Simulation summary

orthorhombic Ag$_3$S$_2$Tl (space group Pbcn, No. 60) was studied in r2SCAN shifted to the HSE06 gap, where its refractive index n along [100] at λ = 589 nm equals 3.41, its n (E ∥ b, λ = 589 nm) equals 3.76 and its refractive index for 589 nm light polarised parallel to the c-axis equals 3.95.
Within r²SCAN, TiPd2Bi (space group P4/mmm) is found to have a Ti 3d partial density of states at the Fermi level per eV per Ti atom of 1.22, a Pd 4d partial density of states at the Fermi level per eV per Pd atom of 0.21, a Bi 6s partial density of states at the Fermi level per eV per Bi atom of 0.045 and a Bi 6p partial density of states at the Fermi level per eV per Bi atom of 0.27.
orthorhombic BrCs$_2$Hg (space group Cmcm, No. 63) was studied in r2SCAN+rVV10, where its N(E$_F$) equals 0.49 per eV per atom.
orthorhombic BPt$_3$ (space group P222$_1$, No. 17) was studied in r²SCAN, where its unscreened free-carrier plasma energy ħω_p equals 5.60 eV, its minimum unscreened plasma energy over polarizations equals 3.81 eV, its −Re(ε)/Im(ε) at a wavelength of 633 nm equals 0.25, its solar absorptance of an opaque sample equals 36 %, its VLT (10 nm film) equals 24 % and its ⟨ε$_2$^inter⟩ (800–2500 nm) equals 38.